Calculated properties

Calculations on tetragonal Ag2SiO5 (I41/a) with DFT (r2SCAN) yield a density of 5.29 g/cm³, an energy relative to competing phases of 241 meV/atom, an energy of cohesion of 4.05 eV per atom and a N(EF) of 0.16 per eV per atom. With r2SCAN+rVV10, we obtain for monoclinic SnTi2O6 (P21/c) a density of 5.31 g/cm³, an energy relative to competing phases of 12 meV/atom and an energy of cohesion of 6.27 eV per atom. Calculations on rhombohedral TaGaCoS5 (R3m) with r2SCAN+rVV10 yield a density of 5.34 g/cm³, an energy relative to competing phases of 60 meV/atom, an energy of cohesion of 4.79 eV per atom and a N(EF) of 0.31 per eV per atom. With r2SCAN+rVV10, we obtain for GaGe3Sb (Imma) a density of 5.43 g/cm³ and a N(EF) of 0.05 per eV per atom. Calculations on orthorhombic CuLa2SrO5 (Pnma) with DFT (r2SCAN) yield a density of 5.98 g/cm³, an energy relative to competing phases of 88 meV/atom and an energy of cohesion of 5.91 eV per atom. With OFR2, we obtain for cubic FeV (Fd-3m) a density of 7.55 g/cm³ and a N(EF) of 0.45 per eV per atom. With DFT (r2SCAN), we obtain for hexagonal Be4AlC2HS (P63mc) a density of 2.04 g/cm³ and an energy of cohesion of 4.69 eV per atom. With r2SCAN+rVV10, we obtain for triclinic TiNi3Te5 (P-1) a density of 7.22 g/cm³, an energy relative to competing phases of 20 meV/atom, an energy of cohesion of 3.98 eV per atom and a N(EF) of 0.43 per eV per atom.